Formula & Case & Functional & Shortest Mg-Ir distance from the solute [Å] & Bader charge of the Mg solute [e] & Voronoi volume of the Mg solute [Å³] \\
\hline
Mg at the fcc Ir Σ7 (321)[$\bar{1}$11] symmetric tilt GB & site of lowest segregation energy, one solute atom per 0.83 nm² & DFT (r2SCAN) & 2.68 & 1.65 & 15.7 \\